Q: What does PBE0-D3(BJ) give for gaseous AuMe(PEt3)?
A: The electric dipole moment is 5.80 D, the HOMO energy, E_HOMO is -6.15 eV, the calculated H-L gap is 5.80 eV, the ZPVE is 620.1 kJ mol⁻¹, the standard molar entropy S°_m(298 K) is 516 J/(mol K) and the harmonic wavenumber of the strongest infrared band is 3131 1/cm.

Task: estimate the PBE0-D3(BJ) result for gaseous InMe2(NEtMe).
Answer: electric dipole moment 0.77 D, HOMO energy, E_HOMO -5.63 eV, calculated H-L gap 5.05 eV, ZPVE 473.7 kJ mol⁻¹, standard molar entropy S°_m(298 K) 466 J/(mol K) and harmonic wavenumber of the strongest infrared band 2958 1/cm

Q: What does scalar-relativistic r2SCAN give for the argon–lanthanum neutral-atom pair in isolation (lowest-energy state found, μ > 0 for La(δ+) polarity)?
A: The dipole moment at a separation of 3.25 Å is -1.29 D and the dipole moment at a separation of 3.5 Å is -1.03 D.

Q: What does PBE0-D3(BJ) give for gaseous HfCl3(hmds) (hmds: bis(trimethylsilyl)amido)?
A: The electric dipole moment is 3.61 D, the HOMO energy, E_HOMO is -7.66 eV, the calculated H-L gap is 6.26 eV, the ZPVE is 611.3 kJ mol⁻¹, the standard molar entropy S°_m(298 K) is 663 J/(mol K) and the harmonic wavenumber of the strongest infrared band is 901 1/cm.

Q: What does PBE0-D3(BJ) give for gaseous In(nacnac)3 (nacnac: N,N'-dimethyl-2,4-pentanediiminato)?
A: The electric dipole moment is 0.02 D, the HOMO energy, E_HOMO is -4.99 eV, the calculated H-L gap is 4.57 eV, the ZPVE is 1528.3 kJ mol⁻¹, the standard molar entropy S°_m(298 K) is 856 J/(mol K) and the harmonic wavenumber of the strongest infrared band is 1561 1/cm.

Q: What does PBE0-D3(BJ) give for gaseous AlMe2(NSi2H6) (NSi2H6: disilylamido)?
A: The electric dipole moment is 1.32 D, the HOMO energy, E_HOMO is -7.60 eV, the calculated H-L gap is 7.01 eV, the ZPVE is 336.1 kJ mol⁻¹, the standard molar entropy S°_m(298 K) is 450 J/(mol K) and the harmonic wavenumber of the strongest infrared band is 941 1/cm.

Task: estimate the scalar-relativistic r2SCAN result for the magnesium–cesium neutral-atom pair in isolation (lowest-energy state found, μ > 0 for Cs(δ+) polarity).
Answer: dipole moment at a separation of 1.8 Å 6.45 D, dipole moment at a separation of 2 Å 6.83 D, dipole moment at a separation of 2.2 Å 7.06 D, dipole moment at a separation of 2.4 Å 7.20 D, dipole moment at a separation of 2.6 Å 7.35 D and dipole moment at a separation of 2.8 Å 7.58 D

Task: estimate the ωB97M-V without VV10//ωB97X-D3(BJ) result for gaseous SnHEt (name: ethylhydridotin).
Answer: electric dipole moment 0.59 D